Simulation summary

DFT-LDA gives HgZnSSe in No. 160 (-1.2% [0001] uniaxial strain) (remark: without LO-TO splitting) a highest zone-center phonon of 310 cm-1.

rVV10 predicts that WSeTe in No. 8 (biaxially strained by +1.6% in the (001) plane) has a longest distance from Te to its first shell of neighbours of 2.771 Å and a strain normal to the (001) plane of -0.659 %.

r2SCAN meta-GGA predicts that Sc4In3YN8 in No. 6 (biaxially strained by -0.8% in the (001) plane) has a lattice constant a of 5.628 Å, a lattice constant b of 3.252 Å, a lattice constant c of 10.81 Å, a density of 6.177 g/cm³, a mean distance to the nearest neighbour of 2.271 Å and a shortest distance from In to its first shell of neighbours of 2.271 Å.

PET-OMAD-S (machine-learned potential) predicts that Ti3Bi in P63/mmc (-2% biaxial strain in the (0001) plane) has a volume of 17.6 Å³/atom.

DFT-LDA gives Cu2ZnSnS4 in I-42m (+0.8% uniaxial strain along [001]) an energy relative to the unstrained cell of 0.259 meV/atom and a uniaxial stress, positive in tension of 0.530 GPa.

GGA-PBE predicts that KLuS2 in R-3m has a lowest optical phonon at the zone centre (negative if imaginary) of 93.87 cm⁻¹, a mean electronic relative permittivity of 4.873, a long-wavelength refractive index (mean over directions) of 2.208 and a birefringence (extraordinary less ordinary index) of -0.294.

rigid-ion Morse (force field) gives ZnO (biaxially strained by +1.5% in the (0001) plane) an energy relative to the unstrained cell of 2.827 meV/atom and a mean in-plane stress, positive in tension of 2.496 GPa.

GGA-PBEsol predicts that an atomically thin sheet of C (+2% in-plane uniaxial strain perpendicular to the shortest lattice vector, other dimensions fixed) has an energy relative to the unstrained cell of 10.03 meV/atom and a uniaxial stress, positive in tension of 6.849 N/m.

PBE+D3 gives ordered MgS0.5Se0.5 in No. 160 a volume of 24.7 Å³/atom.

GGA-PBE gives Mn3Co6Ga2Sn in P-3m1 (remark: doubtful: the average over energy may be far from the value at the Fermi level itself, and can even change the other way) a spin polarisation near the Fermi level of 11.40 %.

rev-vdW-DF2 predicts that WOSe in No. 187 (-3% [0001] uniaxial strain) has a lattice constant a of 3.037 Å, a lattice constant c of 11.49 Å, a density of 10.09 g/cm³, a mean distance to the nearest neighbour of 2.313 Å, a shortest distance from W to its first shell of neighbours of 2.119 Å and a longest distance from W to its first shell of neighbours of 2.506 Å.

GGA-PBE predicts that HfLu in No. 187 (lattice parameters set to HfZr values) has a density of states within about 0.2 eV of the Fermi level of 1.226 states/eV per atom and a mean Fermi velocity of 2.822 10⁵ m/s.

r²SCAN+rVV10 predicts that Sn2Ge2SeSTe2 in No. 6 (biaxially strained by -1.5% in the (001) plane) (remark: doubtful) has an energy relative to the unstrained cell of 3.106 meV/atom.

GGA-PBEsol predicts that Ga6N5P in No. 8 (+4.5% strain along [010], no Poisson relaxation) has an energy relative to the unstrained cell of 20.90 meV/atom and a uniaxial stress, positive in tension of 11.47 GPa.

MACE-MPA-0 (machine-learned potential) gives W2MoGeSi5 in No. 8 (biaxially strained by +3% in the (100) plane) a volume of 14.4 Å³/atom.

MACE-MPA-0 (machine-learned potential) predicts that KO3Br in No. 160 (applied [0001]–[11-20] shear of +1.5%) has an energy relative to the unstrained cell of 0.128 meV/atom and a shear stress of 0.139 GPa.

WC gives an atomically thin sheet of PdS2 a calculated band gap of 1.27 eV.

GFN1-xTB (tight binding) predicts that ordered W0.25Mo0.75S2 in No. 25 (applied [100]–[010] shear of +3.6%) (remark: doubtful: it relaxed to a cell whose proportions differ from the given one's by over 8%) has an energy relative to the unstrained cell of 0.555 meV/atom and a shear stress of 0.261 GPa.

PET-OMat-S (machine-learned potential) gives an atomically thin sheet of Pt2OTe (remark: without LO-TO splitting) a highest zone-center phonon of 306 cm-1.

GGA-PBEsol predicts that Se in No. 51 (biaxially strained by +1.2% in the (100) plane) has a lattice constant a of 7.788 Å, a lattice constant b of 2.808 Å, a lattice constant c of 4.029 Å, a density of 5.952 g/cm³, a mean distance to the nearest neighbour of 2.665 Å and a shortest distance from Se to its first shell of neighbours of 2.665 Å. When unstrained Se (P3121) is measured, the density is 4.809 g/cm³ (299 K).

GGA-PBEsol gives monoclinic K2SnCl6 ((010) biaxial strain, ε∥ = +2.4%, ε⊥ = 0) (remark: doubtful) a hole mass (harmonic mean over directions) of 3.805 m_e.

GGA-PBEsol predicts that Ge5SnSiC5 in No. 6 (+1% [010] uniaxial strain) has a lattice constant a of 6.145 Å, a lattice constant b of 3.282 Å, a lattice constant c of 8.327 Å, a density of 5.638 g/cm³, a mean distance to the nearest neighbour of 1.933 Å and a shortest distance from C to its first shell of neighbours of 1.560 Å.

r2SCAN meta-GGA predicts that ordered Sn0.4Si0.6 in No. 12 has a volume of 25.3 Å³/atom.

GGA-PBE gives clinopyroxene NaTiSi2O6 a magnetic moment of 0.10 μB/atom.